Simulation summary

Formula, Symmetry, Case, measured, Method, Remark, Result
Co4Pd3Ni, Amm2, -, -, PBE, doubtful: it includes the strain energy of another functional's geometry, energy of formation 0.1 eV per atom
CGeSiSn, P3m1, -, -, HSE06, -, calculated band gap 0.0 eV
AgBaF6Ga, P312, -, -, PBE, -, shear modulus (Hill average) 14.76 GPa; Young's modulus (Hill average) 40.29 GPa; elastic constant C11 76.48 GPa; elastic constant C12 54.46 GPa; elastic constant C13 37.40 GPa
Sn2CSi, R3m, +1% biaxial strain in the (0001) plane, -, PET-OMAD-S (machine-learned potential), -, volume 21 Å³ per atom
ordered Ge0.5Si2.5N4, R-3m, -, -, SCAN, -, calculated band gap 3.0 eV
NO2SrTa, Ama2, -, "NO2SrTa (I4/mcm): optical gap = 2.1 eV (powder, diffuse reflectance onset)", AM05, -, calculated band gap 1.1 eV
N2OSiTi, Cc, +1% uniaxial strain along [001], -, PBEsol, -, calculated smallest direct gap 2.497 eV
CdHgS3Zn, Imm2, -, -, PET-MAD-S 1.6 (machine-learned potential), -, volume 24 Å³ per atom
Sm4NiCo2O10, I4/mmm, -, -, PBE+U, -, lattice constant a 3.784 Å; lattice constant c 27.25 Å
ordered Ga0.75Al0.25Sb, Pmm2, -, -, SevenNet-l3i5 (machine-learned potential), -, volume 30 Å³ per atom
ReS2Se6W3, Pm, +1.5% biaxial strain in the (001) plane, -, PBE+D3(BJ), -, longest distance from S to its first shell of neighbours 2.430 Å; strain normal to the (001) plane -0.696 %
GeNiPt3Si3, Pm, at 12 GPa, -, PBE, -, volume 14 Å³ per atom
Ag2CsF6Rb, P4/mmm, P4/mmm order with 33% unlike pairs, -, r²SCAN, "doubtful: the cells may differ in a second way, such as a distortion that only some of them made, so their differences needn't come from the stated change", density 5.407 g/cm³; mean distance to the nearest neighbour 2.363 Å
HfZrSi2O8, Cm, -, -, PBEsol, -, lowest optical phonon at the zone centre (negative if imaginary) 114.2 cm⁻¹; mean electronic relative permittivity 3.846; long-wavelength refractive index (mean over directions) 1.961
GeS4Se4SiSn2, C2, -, -, SCAN, -, mean electron mass 0.35 electron masses
wurtzite GaN, -, at 10 GPa, -, GFN1-xTB (tight binding), -, lowest optical phonon at the zone centre (negative if imaginary) 93.45 cm⁻¹